fluorinated hexagonal (wurtzite) ZnO(10-10) with a surface F density of 11.9 nm⁻², Si atom (bonded to 3 C and Cl) of intact adsorbed SiMe3Cl, surface coverage 0.75 nm⁻² | r2SCAN+rVV10 (remark: the surface is metastable, as it has a lower form; at best metastable, as a reacted form is lower; a bond of the surface opens) | length of the shortest silicon–carbon bond 1.84 Å | maximum bond distance r_max(Si–C) 1.85 Å | interatomic distance between bonded Si and Cl atoms 2.17 Å | Δz above the uppermost heavy atom of the adsorbate-free surface 2.5 Å